r2SCAN+rVV10 predicts that the Au(111)–orthorhombic perovskite-type SrHfO3(001) interface (remark: this method failed a lab check: a work of adhesion's change between two substrates) has an ideal work of separation (W_sep) of 0.85 J m⁻², a W_adh (upper limit 2 × metal surface energy) of 0.85 J m⁻² and an equilibrium wetting angle θ_eq of 108 °.

r2SCAN+rVV10 predicts that P42/mnm RuO2(110) on I4/mmm Y2BiO2(103) has a separation work of 2.24 J m⁻², a shortest distance across the interface of 2.06 Å and a contact potential across the interface of 1.77 eV.

r2SCAN+rVV10 gives Fm-3m ErAs(100) on Pm-3m YPt3(100) a separation work of 3.22 J m⁻², a shortest distance across the interface of 2.73 Å and a contact potential across the interface of -1.23 eV.

r2SCAN+rVV10 gives CdTe(100) on a HgCdTe2(001) [zincblende (100)] substrate a separation work of 0.68 J m⁻², a shortest distance across the interface of 2.82 Å and an interface dipole (ID) of 0.00 eV.

r2SCAN with HSE06 band edges gives a NbIr3/Ga2AsP(110) stack (remark: this method failed its lab check) an n-type Schottky barrier height of 1.10 eV and a p-type Schottky barrier height of 0.71 eV.

r2SCAN+rVV10 predicts that TiAl(101) on an YOF(0001) substrate (remark: this method failed a lab check: work of separation) has a separation work of 0.55 J m⁻².

r2SCAN+rVV10 gives Zr3GeO8(101) on a Ti(0001) substrate (remark: an idealized interface; this method failed its lab check) an inverse areal capacitance of the interface with ions held fixed of -3.5 m²/F and an EOT increase with ions held fixed of -1.2 Å.

r2SCAN with HSE06 band edges gives a PdSi/Si(100) stack, with Sc segregated at the interface (remark: this method failed its lab check) an n-type Schottky barrier height of 0.37 eV and a p-type Schottky barrier height of 0.75 eV.

r2SCAN predicts that a Nb3Sn/SiGe(110) stack has an interfacial energy σ of 0.57 J m⁻².

r2SCAN+rVV10 with HSE06 band edges predicts that PbS(110) covered by ZnCl2(010) has a valence band offset E_v(film) − E_v(substrate) of -2.59 eV.

a dielectric-dependent hybrid + spin-orbit coupling predicts that the interface of Ba0.5Ca0.5GeO3 with SrHf0.5Ti0.5O3 on SrTiO3(001) has a valence band offset E_v(first layer) − E_v(second layer) of 0.211 eV, a calculated bandgap of the first layer of 2.129 eV and a calculated bandgap of the second layer of 4.808 eV.

r2SCAN+rVV10 with HSE06 band edges gives cubic GeTe(110) covered by cubic LaAlO3(110) a valence band offset E_v(film) − E_v(substrate) of -3.83 eV and a conduction band offset E_c(film) − E_c(substrate) of 0.76 eV.